Simulation summary

gaseous HfMe2; PBE0-D3(BJ); S–T gap (positive when the singlet is lower): 27.8 kJ mol⁻¹
silicon in Fd-3m, Ge substituting for Si at the Lomer dislocation, Burgers vector 1/2⟨110⟩, line along ⟨110⟩, glide plane (001), core structure: 5/7 ring, one defect per 15.4 Å of line; r²SCAN (remark: the crystal between the cell's cores is strongly sheared); shortest interatomic distance from Ge in the bulk crystal (charge state 0): 2.39 Å; Löwdin atomic charge on Ge in the bulk (q = 0): -0.08 e; relaxation volume in the bulk, charge state 0: 2.2 Å3
SnF₄(001) facet, reaction Sn* + 4 F* + 4 Al(CH3)3(g) → Sn vacancy + Sn(CH3)4(g) + 4 AlF(CH3)2(g) at a top Sn atom (originally bonded to 6 F), simulation cell with a 1.65 nm² cross-section parallel to the surface; rev-vdW-DF2//r2SCAN+rVV10 (remark: r2SCAN+rVV10 missed its lab check on which materials etch); overall reaction energy per removed atom: -2.11 eV
Cu₂O(100) with a bridging OH density of 5.6 nm⁻², as a model of the native oxide on Cu, reaction [C2H3O2]* + Hf(NMe2)4 → NMe2* + [C2H3O2]Hf(NMe2)3* (Hf(NMe2)4 = tetrakis(dimethylamido)hafnium) at a full inhibitor layer of acetic acid (bound by AcOH + OH* → C2H3O2* + H2O; 5.6 per nm²), cell footprint 1.43 nm²; r2SCAN+rVV10 (remark: not checked against measurements; an unconfirmed saddle); ΔE‡ relative to the separated reactants: 0.56 eV; activation barrier from the adsorbed state: 1.15 eV
the reaction Co(iPr-amd)* → Co* + iPr-amd* on Co(0001), iPr-amd: N,N'-diisopropylacetamidinate; RPBE//rev-vdW-DF2; intrinsic activation energy of the surface step, from the adsorbed reactant: 0.85 eV
hydrogen transfer from SiH₃CH₃* to the Sc/Si-terminated ScSi(010) surface (c < a < b axis convention) to give SiH₂CH₃* and H*; r2SCAN+rVV10//rev-vdW-DF2 (remark: the same calculation in rev-vdW-DF2 missed its lab check); intrinsic activation energy of the surface step, from the adsorbed reactant: 0.23 eV; apparent activation barrier, referenced to the gas-phase reactant: -0.94 eV
amorphous In-Ga-Zn oxide (In:Ga:Zn = 4:2:3), Zn atom (with a share of the trapped electrons; neighbours O at 1.96, 1.96 and 2.05 Å; nearest metal In at 2.74 Å; 2.91 Å from the defect) at interstitial H (charge -1; as a hydroxyl; nearest metals Zn at 2.3 Å, Ga at 2.5 Å, Zn at 2.6 Å, In at 2.8 Å and Zn at 2.9 Å); LAK on r2SCAN geometries (remark: such values missed their lab check; a learned potential made the glass; it may ionize in a larger cell; metals trap two of the electrons, and in HSE06 such forms are almost never as stable as charge +1; includes a lasting rearrangement of the glass); electric quadrupole interaction constant C_Q(⁶⁷Zn): -14.2 MHz; η_Q: 0.28
wurtzite gallium nitride in P6₃mc, point defect V_{Ga}, most favourable atomic arrangement for each defect charge; DD-r2SCAN (remark: not checked against measurements); V_rel (q = -1, E_F = VBM): 3.2 Å3; ΔV_rel (q = -1, E_F = E_C): -2.9 Å3; strain derivative of the defect formation energy, dE_f/dε, for biaxial tension in the (001) plane, q = -1, E_F at the VBM: -19 meV/%; strain sensitivity of the defect formation energy under [100] uniaxial tensile stress, signed minimum over orientations (q = -1, Fermi level at VBM): -7 meV/%; maximum strain derivative of the defect formation energy over orientations, uniaxial tension along [100], charge state -1, Fermi level at the VBM: -5 meV/%
α-cristobalite SiO2(101) with 4.9 single silanols per nm², reaction O-Hf(C5H5)(OH)2* + H2O → O-Hf(OH)3* + CpH (co-reactant's ligand exchange; following O-H* + HfCp(NMe2)3 → O-Hf(C5H5)(NMe2)2* + HNMe2 and then O-Hf(C5H5)(NMe2)2* + H2O → O-Hf(C5H5)(NMe2)(OH)* + HNMe2 and then O-Hf(C5H5)(NMe2)(OH)* + H2O → O-Hf(C5H5)(OH)2* + HNMe2; the grafted Hf is bonded to one O of the surface), 1.63 nm² cell; transition-state theory on r2SCAN+rVV10 (remark: this method missed its lab check on barriers; a higher saddle may lie on the way); log₁₀ of the rate of crossing the barrier from the gas, per free site, in s⁻¹, at p = 1 Torr and T = 100 °C: -3.6; log₁₀ of the rate of crossing the barrier from the gas, per free site, in s⁻¹, at p = 1 Torr and T = 200 °C: -2.3; log₁₀ of the rate of crossing the barrier from the gas, per free site, in s⁻¹, at p = 1 Torr and T = 300 °C: -1.5; log₁₀ of the rate of crossing the barrier from the gas, per free site, in s⁻¹, at p = 1 Torr and T = 400 °C: -0.9; log k (base 10, s⁻¹) referenced to the adsorbed state, T = 100 °C: -2.0; log k (base 10, s⁻¹) referenced to the adsorbed state, T = 200 °C: 1.2
CH₂C(O)CHC(C)O* dissociation to CH₂C(O)CHCC* + O* at the (10-11) surface of ruthenium; harmonic transition-state theory on r2SCAN+rVV10//rev-vdW-DF2 (remark: the same calculation in rev-vdW-DF2 missed its lab check on barriers); 200 °C forward rate constant, log10(k/s⁻¹): 2.4; 300 °C forward rate constant, log10(k/s⁻¹): 4.4; 400 °C forward rate constant, log10(k/s⁻¹): 5.8; common logarithm of the rate constant of the back reaction in s⁻¹ per site, at 300 °C and unit coverages: -3.1
gas-phase DEA reaction SiHFBrI + e⁻ → SiHFI⁻ + Br; B2GP-PLYP-D3(BJ)//ωB97X-D3(BJ) (remark: not checked against measurements); thermochemical threshold E_th(0 K): 1.66 eV
electron-impact polar dissociation of SrBr gas to Br⁻ + Sr⁺; ωB97M-V//ωB97X-D3(BJ) (remark: not checked against measurements); thermochemical threshold E_th(0 K): 6.00 eV
one Cu atom on free-standing pristine monolayer h-BN, at 2% biaxial tension, at the transition state for passing through; r2SCAN+rVV10; deformation energy, E_def, of the 2D sheet: 10.12 eV
gas-phase dissociative ionization e⁻ + RuCpMe → RuMe + Cp⁺ + 2 e⁻; ωB97M-V//ωB97X-D3(BJ) (remark: not checked against measurements; unsure, as CCSD(T) disagrees); thermochemical threshold E_th(0 K): 12.18 eV
gas-phase EI fragmentation pathway C₂HF + e⁻ → C₂H + F⁺ + 2e⁻, parent molecule: fluoroacetylene; B2GP-PLYP-D3(BJ)//ωB97X-D3(BJ) (remark: this method's mean absolute error is over its lab check's limit); thermochemical threshold E_th(0 K): 22.99 eV
hydrolysis of the Si–N bond in the silicon nitride cluster model Si(NH₂)F₂-N(SiH₃)₂ by water in aqueous solution, extra explicit H2O: 3, medium: pure water, mechanism: associative; ωB97M-V/C-PCM//B3LYP-D4 (remark: this method missed its lab check; the change with temperature is unreliable; probably overstates the barrier, as another protonated group would leave first; ωB97M-V's Si-N barriers are far below those from measured etch rates); log₁₀(k_TST/s⁻¹) per bond (pure H₂O, 80 °C): 4.9; log₁₀(k_TST/s⁻¹) per bond (pure H₂O, 160 °C): 5.0